Simulation summary

| Compound | Symmetry | Case | experiment | Functional | Remark | Result |
|---|---|---|---|---|---|---|
| fluorite-type nickel disilicide | - | (111) surface, 18.7 Å thick film | - | WC | - | calculated electronic band gap 0.00 eV |
| titanium dioxide-B | - | (100) surface, 11.8 Å thick film | TiO2 (phase not stated): ionisation energy = 7.3 eV | DFT-PBE | - | VBM depth below vacuum 7.50 eV |
| TiV3Al2C2 | P3m1 | neutral Al-on-V antisite (site 1 of 3), 32-atom cell | - | r²SCAN+rVV10 | - | density of states within about 0.4 eV of the Fermi energy 0.465 states/eV per atom |
| orthorhombic CsRbO₂ | Imm2, no. 44 | (100) surface, 6.3 Å thick film | - | PBE+D3 | - | calculated lowest direct band-gap energy E_dir 0.600 eV |
| rhombohedral PdAu | R3̄m, no. 166 | (112̄0) surface, 5.7 Å thick film | - | DFT-PBE | - | calculated electronic band gap 0.00 eV |
| triclinic Ta₅NbO₁₅ | P1, no. 1 | - | - | DFT (r2SCAN) | - | mean interatomic distance between niobium and its 5 nearest neighbouring atoms 1.981 Å |
| tetragonal GaAlN₂ | P4/mmm, no. 123 | (110) surface, 4.1 Å thick film | - | DFT-PBEsol | - | average nearest-neighbour interatomic distance 2.033 Å; film thickness measured between the outermost atomic centers 2.202 Å; smallest interatomic separation 1.994 Å |
| TaN | P-62m | (10-10) surface, 12.0 Å film | - | DFT-PBEsol | - | density of states within about 0.2 eV of the Fermi energy 0.339 states/eV per atom |
| rhombohedral CdZnSe₂ | R3m, no. 160 | (112̄0) surface, 8.1 Å thick film | - | DFT (LDA) | - | surface energy γ 0.42 J m-2 |
| WMoN2 | P63/mmc | - | - | DFT-PBEsol | - | density of states within about 0.4 eV of the Fermi energy 0.364 states/eV per atom |
| cubic HfCoSi | F4̄3m, no. 216 | (110) surface, 6.1 Å thick film | - | DFT-PBEsol | - | surface energy γ 2.04 J m-2 |
| Ge4Si | C2/m | neutral Ge vacancy (site 1 of 4), 30-atom cell | - | TPSS | doubtful | total magnetization of the cell 0.250 μB; largest local magnetic moment (spin contribution) 0.040 μB |